DFT results

r²SCAN run on HfZrMnFe (space group F-43m) finished: net magnetic moment μ = 0.94 μB/atom
r²SCAN+U run on V2O3 (space group P1) finished: effective mass of electrons at an angle of 12° to [10−1] = 14 m0, electron effective mass m_e* (12° off the b-axis) = 26 m0